Calculated properties

Al on Hf's site in a stack of orthorhombic Hf0.5Zr0.5O2 between W(001) electrodes (3.1 Å from the electrode's outer plane at interface 1, in the orthorhombic Hf0.5Zr0.5O2, at a site bonded to 6 O, 7.5×10¹³ per cm²) was studied in r2SCAN (remark: one site in one model; not checked against measurements), where its formation energy at the electrode's Fermi level (against fcc Al and hcp Hf) equals 2.07 eV.
Within r2SCAN, Al on Mo's site in a stack of monoclinic HfO2(010) between Mo(110) electrodes (at interface 1, in the electrode monolayer next to the oxide, with 10 Mo–defect and 1 O–defect bonds, 9.4×10¹³ cm⁻²) (remark: one site in one model; not checked against measurements) is found to have a formation energy at the electrode's Fermi level (against fcc Al and bcc Mo) of -0.93 eV.
an O vacancy in a stack of monoclinic ZrO2(010) between TiN(001) electrodes (7.2 Å from the electrode's outer plane at interface 1, in the monoclinic ZrO2, at a site bonded to 3 Zr, 9.2×10¹³ per cm²) was studied in LAK (remark: one site in one model; includes a wider rearrangement of the stack; not checked against measurements), where its formation energy at the electrode's Fermi level (against O2 molecules) equals 5.80 eV, its scavenging energy to move this site's O into the electrode (negative if favourable) (in a vacancy of N that the electrode already has) equals 1.33 eV and its energy to move this site's O to the nearer interface (negative if favourable) equals 0.23 eV.
Within PBEsol, interstitial O in a stack with an a-Al2O3 dielectric and W(110) top and bottom electrodes (interface #2, 1.5 Å from the electrode's outermost atomic layer, 8.8×10¹³/cm²) (remark: one site in one model; not checked against measurements) is found to have a formation energy at the electrode's Fermi level (against O2 molecules) of -4.31 eV.